Simulation summary

r2SCAN+rVV10 predicts that MoCl5 adsorbed on a full inhibitor layer of N,N-dimethylaniline (bound by PhNMe2 → C8H10N* + ½ H2; 2.0 per nm²), less one molecule per cell, on bare Mo(110) surface (1.54 nm² cell) has a shortest distance from the molecule's Cl to the surface's Mo of 2.50 Å, a shortest distance from the molecule's Mo to the surface's Mo of 2.47 Å, a height of the precursor's Mo above the undisturbed layer's top heavy atom of -1.0 Å and a net Bader charge of the adsorbed molecule of -1.93 e.